1. PtNiGeSi (Pm, no. 6), +1% (100) biaxial strain: PBEsol a 5.374 Å, b-axis lattice constant 3.529 Å, c-axis lattice parameter 5.972 Å, density 10.39 g/cm3, average nearest-neighbor distance 2.360 Å, shortest center-to-vertex distance in the Ge coordination polyhedron 2.383 Å
2. MgZnO2 (Pmmn, no. 59): r²SCAN average volume per atom 9.5 Å³/atom
3. Ni3In2PBr (R3m), -1% biaxial strain in the (0001) plane: PET-OMat-S (machine-learned potential) average volume per atom 17.0 Å³/atom
4. BaSrHf2O6 (Fm-3m, no. 225): optB86b-vdW+U effective mass of electrons 0.47 m₀
5. Ir7Ni (C2/m, no. 12): PET-OMat-S (machine-learned potential) lowest optical-branch frequency at the BZ center (negative for an imaginary mode) 86.47 cm-1
6. LuYAl2O6 (P4/mmm), on the lattice of LaYAl2O6: r²SCAN directionally averaged hole effective mass (harmonic mean) 0.771 m₀
7. PbZnSeTe (R3m, no. 160): r2SCAN0 theoretical minimum direct band gap 2.753 eV
8. In3V3N8 (Pm): PBE theoretical minimum direct band gap 1.346 eV
9. Cd5S4Se (I-4m2): PBEsol average volume per atom 25.5 Å³/atom
10. SnSi3C4 (P3m1), +2.25% biaxial strain in the (0001) plane: PET-MAD-S 1.6 (machine-learned potential) strain energy per atom 17.43 meV atom⁻¹, mean biaxial stress (tension positive) 10.22 GPa
11. Ca3NiReSe7 (I4mm, no. 107), 3 GPa: PBE DOS within ~0.4 eV of E_F 0.545 states/eV per atom
12. S (Cmmm, no. 65): BLYP bulk modulus B 68 GPa [lab value: S (orthorhombic, Fddd): bulk modulus 7.7 GPa]
13. Mg3ZnO4 (Cmmm, no. 65): LDA theoretical bandgap energy 3.62 eV
14. RuPtCu2Al8 (C2, no. 5): PBEsol DOS within ~0.4 eV of E_F 0.452 states/eV per atom
15. Sr2HfTiO6 (Fm-3m, no. 225): mBJ effective mass of electrons 0.94 m₀
16. Mo4S3Se2Te3 (Pm, no. 6), +1% (001) biaxial strain: PBE+rVV10L theoretical bandgap energy 0.51 eV